DFT results

r²SCAN gives tetragonal Cu₃Al₂Co₂ (I4mm) (remark: doubtful) a density of states N(E) averaged over approximately E_F ± 0.2 eV of 0.414 states/eV per atom and a spin polarization near E_F of -19.60 %.
PBEsol+SOC gives hexagonal In₅NiY₃ (P-62m) a density of states N(E) averaged over approximately E_F ± 0.2 eV of 0.358 states/eV per atom.
optPBE-vdW predicts that trigonal WRhBaO₆ (P312) has a density of states N(E) averaged over approximately E_F ± 0.2 eV of 0.510 states/eV per atom, a spin polarization near E_F of -80.65 % and a highest spin moment of any atom of 0.587 Bohr magnetons.
vdW-DF3-opt1 gives orthorhombic ZnSi₅ (Cmmm) a density of states N(E) averaged over approximately E_F ± 0.2 eV of 0.404 states/eV per atom.
HSE06 gives tetragonal PdTa (P4/nmm) (+2% strain along the [100] axis, no transverse cell relaxation) a density of states N(E) averaged over approximately E_F ± 0.2 eV of 0.349 states/eV per atom and a mean carrier speed at the Fermi energy of 6.900 10⁵ m/s.
r²SCAN predicts that NdNi4Sn (Cmmm) has a density of states N(E) averaged over approximately E_F ± 0.2 eV of 0.818 states/eV per atom, a spin polarization near E_F of 15.96 % and a highest spin moment of any atom of 2.797 Bohr magnetons.
LDA predicts that tetragonal PtSrSi₃ (I4mm) has a density of states N(E) averaged over approximately E_F ± 0.2 eV of 0.298 states/eV per atom.
GGA-PBEsol predicts that orthorhombic Ni₂Fe₂Mn₃ (Imm2) (under an applied pressure of 15 GPa) (remark: doubtful) has a density of states N(E) averaged over approximately E_F ± 0.2 eV of 1.199 states/eV per atom, a spin polarization near E_F of 3.02 % and a highest spin moment of any atom of 1.539 Bohr magnetons.
r²SCAN predicts that monoclinic Pt₃ZrGe₂Si₂ (Pm) has a density of states N(E) averaged over approximately E_F ± 0.2 eV of 0.371 states/eV per atom.
r²SCAN predicts that A15 V3Ge (Pm-3n) (+1.12% shear strain between [001] and [110]) has a density of states N(E) averaged over approximately E_F ± 0.2 eV of 1.409 states/eV per atom, a strain energy E_s of 0.187 meV atom⁻¹ and a tangential stress of 0.489 GPa.
PBEsol+SOC predicts that tetragonal PbU (P4/mmm) has a density of states N(E) averaged over approximately E_F ± 0.2 eV of 2.903 states/eV per atom, a highest spin moment of any atom of 2.361 Bohr magnetons and a largest magnitude of the atomic orbital moment μ_L of 1.866 Bohr magnetons.
r²SCAN gives Ru2CuAl6 (Immm) a density of states N(E) averaged over approximately E_F ± 0.2 eV of 0.470 states/eV per atom.
r²SCAN gives tetragonal ordered Ta₀.₅Nb₀.₅Zn₃ (P4/mmm) a density of states N(E) averaged over approximately E_F ± 0.2 eV of 0.321 states/eV per atom.
GGA-PBEsol gives orthorhombic Cd₄Pd₃ (Immm) a density of states N(E) averaged over approximately E_F ± 0.2 eV of 0.289 states/eV per atom.
GGA-PBEsol gives tetragonal LaCaSe₂ (P4/mmm) ((001) biaxial strain, ε = -1.5%) a density of states N(E) averaged over approximately E_F ± 0.2 eV of 0.328 states/eV per atom, a mean carrier speed at the Fermi energy of 7.284 10⁵ m/s, a strain energy E_s of 7.306 meV atom⁻¹ and an average in-plane stress (tensile positive) of -2.905 GPa.
LDA+SOC predicts that rhombohedral Ni₂SSe₂ (R-3m) (under an applied pressure of 6 GPa) has a density of states N(E) averaged over approximately E_F ± 0.2 eV of 0.584 states/eV per atom.
GGA-PBEsol gives orthorhombic VTi₃N₄ (Cmmm) ((001) biaxial strain, ε = -1.5%) a density of states N(E) averaged over approximately E_F ± 0.2 eV of 0.451 states/eV per atom, a strain energy E_s of 8.466 meV atom⁻¹ and an average in-plane stress (tensile positive) of -10.18 GPa.
HISS predicts that orthorhombic InPt₄Fe₃ (Pmmm) has a density of states N(E) averaged over approximately E_F ± 0.2 eV of 0.278 states/eV per atom, a spin polarization near E_F of -27.36 % and a highest spin moment of any atom of 3.497 Bohr magnetons.
LDA (VWN) predicts that trigonal PtNbSe₂Te₂ (P-3m1) has a density of states N(E) averaged over approximately E_F ± 0.2 eV of 0.457 states/eV per atom.
TM gives cubic AlMnRuZr (F-43m) a density of states N(E) averaged over approximately E_F ± 0.2 eV of 1.101 states/eV per atom, a mean carrier speed at the Fermi energy of 1.593 10⁵ m/s, a spin polarization near E_F of -94.29 % and a highest spin moment of any atom of 2.086 Bohr magnetons.
GGA-PBEsol gives rhombohedral Co₃RuNb₂ (R-3m) ((0001) biaxial strain, ε = +1.5%) a density of states N(E) averaged over approximately E_F ± 0.2 eV of 1.552 states/eV per atom, a strain energy E_s of 7.918 meV atom⁻¹ and an average in-plane stress (tensile positive) of 6.474 GPa.
GGA-PBEsol predicts that V (Im-3m) (+2.25% uniaxial strain along [111]) has a density of states N(E) averaged over approximately E_F ± 0.2 eV of 1.754 states/eV per atom, a mean carrier speed at the Fermi energy of 4.001 10⁵ m/s, a strain energy E_s of 0.661 meV atom⁻¹ and a σ_uniaxial (tensile > 0) of 1.540 GPa.
WC gives hexagonal Ga₄CoRuSc₃ (P-6) a density of states N(E) averaged over approximately E_F ± 0.2 eV of 0.609 states/eV per atom.
r²SCAN gives a 2D sheet of tantalum(IV) sulfide (TaS₂) (uniaxial ΔL/L_0 = +1.2% along the in-plane direction orthogonal to a shortest lattice vector) a density of states N(E) averaged over approximately E_F ± 0.2 eV of 0.776 states/eV per atom, a strain energy E_s of 1.592 meV atom⁻¹ and an in-plane uniaxial stress (+ tensile, − compressive) of 1.348 N/m.